| Crystal | Symmetry | System | Functional | Remark | Result |
|---|---|---|---|---|---|
| CaAg<sub>5</sub>Si | P4/mmm | - | SevenNet-l3i5 (machine-learned potential) | - | volume per atom 20.2 Å3/atom |
| InAl2NP2 | P3m1 | at 4 GPa | DFT-r2SCAN | - | frequency of the lowest Γ-point optical mode (negative values denote imaginary frequencies) 73.72 cm⁻¹ |
| Mo<sub>3</sub>RhPt<sub>2</sub> | P4/mmm | - | TM | - | enthalpy of formation -0.25 eV per atom |
| CsKO2Cl | Cm | on the lattice of CsRbO2Cl | DFT-HSE06 | without LO-TO splitting | ω<sub>max</sub>(Γ) 1257 cm⁻¹ |
| ordered Al<sub>0.75</sub>In<sub>0.25</sub>Se | Pm-3m | -0.8% strain applied along the [110] axis | PET-MAD-S 1.6 (machine-learned potential) | - | frequency of the lowest Γ-point optical mode (negative values denote imaginary frequencies) 53.63 cm⁻¹ |
| ZnCd<sub>4</sub>SSe<sub>4</sub> | Imm2 | shear strain of +3% between the [100] and [010] directions | DFT-PBEsol | without LO-TO splitting | ω<sub>max</sub>(Γ) 267 cm⁻¹ |
| Sn3Pb3Si2 | P3m1 | +1% biaxial strain in the (0001) plane, other dimensions held | SCAN | - | density of states within about 0.2 eV of the Fermi energy 0.195 states/eV per atom |
| Mg3AlGaS6 | R3m | - | DFT-PBEsol | - | bulk modulus B<sub>0</sub> 67 GPa |
| Ti<sub>2</sub>Cd | I4/mmm | at the lattice parameters of Ti<sub>2</sub>Zn | DFT-PBEsol | - | frequency of the lowest Γ-point optical mode (negative values denote imaginary frequencies) 187.8 cm⁻¹ |
| ordered Na<sub>0.5</sub>Li<sub>0.5</sub>O | P6<sub>3</sub>/mmc | - | DFT-PBEsol | - | volume per atom 10.2 Å3/atom |
| BaCaPBr | R-3m | - | DFT (LDA) | - | volume per atom 30.9 Å3/atom |
| Sr<sub>2</sub>NiAgSi<sub>6</sub> | Amm2 | - | HISS | - | volume per atom 18.2 Å3/atom |
| MgPt5 | Cmmm | +1.5% uniaxial strain along [100] | HISS | - | calculated energy band gap 0.00 eV |
| La2CuAsS5 | Ima2 | - | rev-vdW-DF2 | - | calculated energy band gap 1.45 eV |
| YCl | C2/m | - | rVV10 | - | cell length a 6.461 Å; unit-cell parameter b 3.730 Å; unit-cell parameter c 9.528 Å; crystallographic density D<sub>x</sub> 3.693 g/cm3; mean distance to the closest neighbouring atom 2.787 Å; average distance between Y and its 3 nearest neighbours 2.787 Å |
| Ga<sub>4</sub>C<sub>2</sub>SSe | I-4 | - | DFT-HSE06 | - | enthalpy of formation -0.20 eV per atom |